| crystal | system | theory | remark | result |
|---|---|---|---|---|
| wurtzite ZnO with Cd on 8.33% of the cation sites | (0001) film at -2% biaxial strain, one quasi-random Zn44Cd4O48 cell | r2SCAN+rVV10 | - | effective number of nearest neighbors of Zn 4.0; d_mean(Zn), bond length 1.957 Å; effective number of nearest neighbors of Cd 4.0; d_mean(Cd), bond length 2.154 Å; effective number of nearest neighbors of O 3.9; d_mean(O), bond length 1.966 Å |
| zinc and hafnium co-doped Al₀.₇₅Sc₀.₂₅N, hexagonal BN-like polymorph with planarity enforced, 8.33% and 8.33% of cation sites respectively | stress-free, one quasi-random Al28Sc12Hf4Zn4N48 cell | r2SCAN+rVV10 | - | effective number of nearest neighbors of Zn 4.5; d_mean(Zn), bond length 2.109 Å; effective number of nearest neighbors of N 4.4; d_mean(N), bond length 2.019 Å |
| layered hexagonal phase of Zn₀.₆₇Mg₀.₃₃O with lanthanum on 12.5% of the cation sites and a compensating cation-vacancy concentration of 6.25% of those sites, constrained to stay flat | stress-free, one quasi-random Zn23Mg16La6O48 cell | r2SCAN+rVV10 | - | effective number of nearest neighbors of Zn 4.1; d_mean(Zn), bond length 2.016 Å; effective number of nearest neighbors of Mg 4.5; d_mean(Mg), bond length 2.033 Å; effective number of nearest neighbors of La 4.9; d_mean(La), bond length 2.343 Å |
| wurtzite ZnO with Y on 4.17% of the cation sites and compensating vacancies on 2.08% of the cation sites | stress-free, one quasi-random Zn45Y2O48 cell | r2SCAN+rVV10 | - | effective number of nearest neighbors of Zn 4.0; d_mean(Zn), bond length 1.968 Å; effective number of nearest neighbors of Y 4.6; d_mean(Y), bond length 2.199 Å; effective number of nearest neighbors of O 3.9; d_mean(O), bond length 1.973 Å |
| Co-doped wurtzite ZnO with Co on 25% of cation sites | stress-free, one quasi-random Zn36Co12O48 cell | r2SCAN+rVV10 | an electronic state is unsure | effective number of nearest neighbors of Zn 4.0; d_mean(Zn), bond length 1.965 Å; effective number of nearest neighbors of Co 4.0; d_mean(Co), bond length 1.969 Å; effective number of nearest neighbors of O 4.0; d_mean(O), bond length 1.966 Å |
| wurtzite-structure ZnO with 2.08% cation-site occupancy by cerium and 2.08% charge-compensating metal-site vacancies | stress-free, one quasi-random Zn46CeO48 cell | r2SCAN+rVV10 | - | effective number of nearest neighbors of Zn 4.0; d_mean(Zn), bond length 1.966 Å; effective number of nearest neighbors of Ce 4.4; d_mean(Ce), bond length 2.204 Å; effective number of nearest neighbors of O 3.9; d_mean(O), bond length 1.969 Å |
| layered hexagonal (held flat) ZnS with Mg on 25% of the cation sites | stress-free, one quasi-random Zn36Mg12S48 cell | r2SCAN+rVV10 | - | effective number of nearest neighbors of Zn 3.5; d_mean(Zn), bond length 2.328 Å; effective number of nearest neighbors of Mg 4.4; d_mean(Mg), bond length 2.484 Å; effective number of nearest neighbors of S 3.7; d_mean(S), bond length 2.363 Å |
| Mg-doped wurtzite ZnS with Mg on 41.7% of cation sites | stress-free, one quasi-random Zn28Mg20S48 cell | r2SCAN+rVV10 | - | effective number of nearest neighbors of Zn 4.0; d_mean(Zn), bond length 2.341 Å; effective number of nearest neighbors of Mg 4.0; d_mean(Mg), bond length 2.427 Å; effective number of nearest neighbors of S 4.0; d_mean(S), bond length 2.373 Å |